molybdenum disilicide (I4/mmm), freestanding NW (wire axis ∥ [001], D = 1.28 nm), 75 atoms/cell, cell formula Mo25Si50, 300 K, I ∥ wire axis
functional: PBEsol on rescaled r2SCAN geometries
remark: not checked against measurements; functionals differ widely on its moments; its moments gain little, and may vanish with more k-points; the k-mesh may miscount a channel
ballistic Landauer conductance at μ − EF = -0.2 eV: 9.66 G₀
ballistic Landauer conductance at μ − EF = -0.1 eV: 6.69 G₀
ballistic Landauer conductance at μ − EF = +0.1 eV: 6.54 G₀
ballistic Landauer conductance at μ − EF = +0.2 eV: 6.38 G₀

a-HfO2 with an OH site density of 6.7 sites/nm², reaction O-[C5H13O2Si]* + MoO2Cl2 → O-MoOCl2(O[C5H13O2Si])* at a full inhibitor layer of trimethoxy(propyl)silane (bound by Si(nPr)(OMe)3 + H* → SiC5H13O2* + CH4O; 2.5 per nm²), in-plane cell area 1.19 nm²
functional: r2SCAN+rVV10
remark: not checked against measurements; an unconfirmed saddle; one patch of a glass that a learned potential made
ΔE‡ relative to the separated reactants: 0.60 eV
activation barrier from the adsorbed state: 0.99 eV

ZrO2 (P42/nmc), interstitial Al, with the pure elements as reservoirs
functional: r2SCAN with HSE06 band edges
remark: a lower state may be missing; not checked against measurements
defect formation energy E^f for a mid-gap Fermi level: -1.59 eV
most stable charge state with the Fermi level at midgap: 3 e

ilmenite-structured SmScO3, fully relaxed
functional: PBEsol
remark: not checked against measurements; the ilmenite-type cell's phonons weren't tested
energy with the perovskite phase taken as zero: 459.8 meV per formula unit

reaction Co(Me-amd)* → Co(CH3NC(CH3)NCH2)* + H* on Al/Co-terminated CoAl(110), Me-amd: N,N'-dimethylacetamidinate
functional: optB88-vdW//rev-vdW-DF2
remark: this method puts whole depositions too far uphill; the program warned about an electronic state
reaction energy for separately adsorbed reactants and products: -0.58 eV

bilayer of a-Al2O3 on top of a-InGa3Zn2O8, O atom (bonded to 1 H at 0.97 Å, 1 Ga at 1.86 Å and 1 In at 2.31 Å; bonded to the added H; 3.8 Å into the amorphous InGa3Zn2O8 from the interface) at a Ga vacancy with added 2 H (charge -1; 2.4 Å into the amorphous InGa3Zn2O8 from the interface) in a stack
functional: r2SCAN ΔSCF on HSE06 geometries
remark: atoms' shifts narrowly missed their lab check; one small model of the interface; includes a wider rearrangement of the stack
O 1s core-level shift with respect to the mean binding energy in the interior of a-InGa3Zn2O8 without the defect: 0.85 eV

gas-phase dissociative ionization e⁻ + Si(NMe2)2 → Si(NMe2) + NMe2⁺ + 2 e⁻
functional: B2GP-PLYP-D3(BJ)//ωB97X-D3(BJ)
remark: not checked against measurements; a ground state's spin is unsure; the ion is taken intact, though it has a lower isomer
thermochemical onset at 0 K: 12.33 eV

CCC(C)O adsorbed on the Mo(110) surface
functional: rev-vdW-DF2
minimum bond length from adsorbed-species carbon to surface molybdenum: 2.04 Å
minimum bond length from adsorbed-species oxygen to surface molybdenum: 2.13 Å
length of the longest C-C bond within the adsorbed species: 1.48 Å
intramolecular C–O bond length of the adsorbed species: 1.40 Å

reaction O2* → 2 O* on Ir(111) precovered with 1.9 (MeCp) per nm², slab cell with a surface area of 1.61 nm²
functional: rev-vdW-DF2
remark: not checked against measurements
reaction energy for separately adsorbed reactants and products: -2.29 eV

gaseous Si(CH3)3(OSiH3)
functional: ωB97X-D3(BJ)
total dipole moment: 1.15 D

Ca2Pd2Ag (Immm), r2SCAN-relaxed structure, a < b < c
functional: r2SCAN
ρ₀λ product along a (constant mean free path approximation): 15.7 ×10⁻¹⁶ Ω m²
ρλ along the b axis at constant λ: 15.5 ×10⁻¹⁶ Ω m²
ρ₀λ product along c (constant mean free path approximation): 22.3 ×10⁻¹⁶ Ω m²
product of bulk resistivity and electron mean free path ρ0λ (constant λ, conductivity averaged over directions): 17.3 ×10⁻¹⁶ Ω m²

a-InGaO (In:Ga = 3:1), O atom (bonded to 2 In and 1 Ga at 1.90 to 2.18 Å), defect-free quenched configuration #2
functional: r2SCAN with semicore states
remark: such values missed their lab check; a learned potential made the glass
¹⁷O QCC (C_Q): 4.47 MHz

the reaction SiHOCH(CH2N(CH3)2)(CH3)* → dmap* + SiH* on Si-terminated NiSi2(111), dmap: 1-dimethylamino-2-propoxide
functional: RPBE//rev-vdW-DF2
remark: not checked against measurements
reaction energy for separately adsorbed reactants and products: -0.44 eV

nickel monoaluminide (Pm-3m), freestanding NW (wire axis ∥ [111], D = 0.85 nm), 24 atoms/cell, cell formula Al12Ni12
functional: r2SCAN
remark: not checked against measurements
energy per atom relative to the bulk crystal at 0 K: 0.743 eV/atom
energy relative to bulk, normalised to the nominal surface area (T = 0 K): 2.16 J/m²

wurtzite Al0.67Sc0.33N with La on 12.5% of the cation sites, stress-free, one quasi-random Al26Sc16La6N48 cell, single domain
functional: LDA
remark: not checked against measurements
e33: 2.46 C m⁻²
e31: -0.77 C m⁻²
e15: -0.44 C m⁻²
e31,f: -2.32 C m⁻²

gas-phase reaction CH2CHI → C2H2 + HI
functional: ωB97M(2)//PBE0-D3(BJ)
remark: not checked against measurements
ΔrH(298 K): 127.0 kJ mol⁻¹

PtGe2 (Pnnm), r2SCAN structure, axes c < a < b
functional: r2SCAN
specific Sharvin conductance, (111) plane: 0.431 ×10¹⁵ S/m²

α-quartz silica, substitutional Cr on the Si site, total magnetic moment 1 μB for q = +1 and 2 μB for q = 0
functional: HISS
remark: this method missed its lab check
(+1/0) charge transition level above the VBM: 1.75 eV
(+1/0) charge transition level below the CBM: 7.22 eV

interstitial H in a stack of a-Al2O3 between Mo(110) electrodes, O-enriched by 6.2 per nm², depth in electrode 3.3 Å (from interface 1), sheet density 8.9×10¹³ cm⁻²
functional: PBEsol
remark: one site in one model; not checked against measurements
formation energy at the Fermi energy of the electrode, using the H2 molecule as the chemical potential reference: 0.23 eV

amorphous oxide with a metal composition of In:Ga:Zn = 1:3:2, Ga atom (neighbours O at 1.86, 1.89, 1.95 and 2.11 Å; H at 1.70 Å; nearest metal Zn at 2.87 Å; 1.7 Å from the defect) at an O vacancy holding one H (charge -1; as H on metal; the missing O was bonded to 3 Ga and 1 Zn; nearest metals Ga at 2.0 Å, Ga at 2.2 Å, Ga at 2.4 Å, Zn at 2.4 Å and Ga at 3.0 Å)
functional: HSE06 on r2SCAN geometries
remark: such values missed their lab check; a learned potential made the glass; it may ionize in a larger cell; metals trap two of the electrons, and in HSE06 such forms are almost never as stable as charge +1; includes a lasting rearrangement of the glass
⁷¹Ga QCC (C_Q): 9.1 MHz
quadrupole asymmetry parameter η: 0.29

amorphous oxide with a metal composition of In:Ga:Zn = 3:1:1, Ga atom (bonded to 4 O at 1.80 to 1.94 Å), defect-free quenched configuration #3
functional: r2SCAN with semicore states
remark: such values missed their lab check; a learned potential made the glass
⁷¹Ga QCC (C_Q): 21.4 MHz

reaction TiHCpCl2* + H* → TiCpCl2* + H2* on Al-terminated Al3Ti(110)
functional: harmonic transition-state theory on r2SCAN+rVV10//rev-vdW-DF2
remark: the same calculation in rev-vdW-DF2 missed its lab check on barriers; may include the slab's own magnetism; no saddle, and the path may rise further
log10 k_fwd (s⁻¹ per site, unit coverages) at 200 °C: 4.6
log10 k_fwd (s⁻¹ per site, unit coverages) at 300 °C: 6.0
log10 k_fwd (s⁻¹ per site, unit coverages) at 400 °C: 7.0
log10 of the site-normalized backward rate constant in s⁻¹ at unit coverages, 300 °C: 6.0

gas-phase reaction InMe3 + H2S → InMe2(SH) + CH4
functional: PBE0-D3(BJ)
remark: not checked against measurements; the barrier from the reactants' complex may be much higher
one-step activation enthalpy at 298 K relative to the separated reactants: 22.7 kJ mol⁻¹
entropy of activation at 298 K and 1 bar (elementary step, from separated reactants): -148 J/(mol K)

clean (001) surface of C54-TiSi2, reaction butanal → C4H7O* + H* (by C-H scission), 1.57 nm² supercell, gas pressure 10 Pa
functional: transition-state theory on r2SCAN+rVV10
remark: this method missed its lab check on sticking probabilities; other bonds change too; the adsorbed molecule has a nearly broken bond; the slab has a lower form
Ea(from adsorbed state, 250 °C) in the Arrhenius rate law: 0.67 eV
log10 of the frequency factor for reaction of the adsorbed molecule in s⁻¹ at 250 °C: 12.4
log10(k/s⁻¹) from the adsorbed state at 250 °C: 5.9